Calculated properties

According to HSE, CrB-type scandium monosilicide (2.5 GPa) has a frequency of the lowest Γ-point optical mode (negative values denote imaginary frequencies) of 197.5 1/cm.

At the DFT-LDA level, Hf1 O8 Pb1 Si2 (space group I-4m2, tetragonal) shows a cell volume per atom of 11.0 Å3/atom.

According to vdW-DF-cx, the indium selenide In2Se5 (space group I4/m, tetragonal) has an electron band mass of 0.18 m₀.

At the r2SCAN+D3(BJ) level, As1 Hg3 P3 Sb2 (space group Cm, monoclinic) shows a cell volume per atom of 27.2 Å3/atom.

At the r2SCAN+D3(BJ)-ATM level, CaV2O6 (space group C2/m) (-4.5% biaxial strain in the (001) plane) shows an ε∞ (isotropic average) of 3.883 and an isotropically averaged refractive index n(λ → ∞) of 1.971.

According to r²SCAN, intermetallic MgZrCu4 (space group F-43m, cubic) has a cell volume per atom of 14.3 Å3/atom.

According to PBEsol+U, the gold chromium oxide Au2CrO2 (space group P-3m1, trigonal) (remark: doubtful) has an electronic density of states near the Fermi level (within about 0.2 eV) of 0.334 states/eV per atom.

According to MACE-MPA-0 (machine-learned potential), intermetallic YHfRuIr (space group I4/mmm, tetragonal) has a compression modulus of 161 GPa.

According to HSE, the calcium silver tin selenide CaAg2SnSe4 (space group I-4, tetragonal) has a calculated electronic band gap of 1.59 eV.

At the PET-OMat-S+D3(BJ) (machine-learned potential) level, ordered Ge0.5Si0.5O2 (space group Cmmm, orthorhombic) shows a cell volume per atom of 8.7 Å3/atom.

At the DFT-LDA level, the cerium iron germanide CeFeGe3 (space group I4mm, tetragonal) (under uniaxial strain of +2% in the [001] direction, other dimensions fixed) shows an E_strained − E_unstrained of 3.225 meV/atom and a stress along the uniaxial loading direction (positive for tension) of 3.656 GPa.

At the HSE level, ordered Sn0.5Ge0.5 (space group P-6m2, hexagonal) shows a frequency of the lowest Γ-point optical mode (negative values denote imaginary frequencies) of 38.19 1/cm.

According to r²SCAN, intermetallic FeCo4Pd (space group P3m1, trigonal) (at the lattice parameters of FeCo4Ni) has a nearest-neighbor distance averaged over all atoms of 2.441 Å and an average distance from the Pd site to its 12 nearest neighbors of 2.541 Å.

At the MACE-MPA-0 (machine-learned potential) level, intermetallic Sc2NiIn (space group P4/mmm, tetragonal) shows a compression modulus of 80 GPa.

At the GGA-PBEsol level, the magnesium yttrium palladium silicide Mg3Y3PdSi2 (space group P-62m, hexagonal) shows an elastic modulus C44 of 73.68 GPa, a Voigt-Reuss-Hill Poisson ratio ν_VRH of 0.224, a polycrystalline longitudinal sound velocity of 5.792 km/s, a transverse sound velocity vt of the polycrystalline aggregate of 3.453 km/s and a Debye temperature from elastic wave velocities of 413.1 K.

According to HISS, ordered TiVGe0.5Si0.5 (space group P4mm, tetragonal) has a cell volume per atom of 14.3 Å3/atom.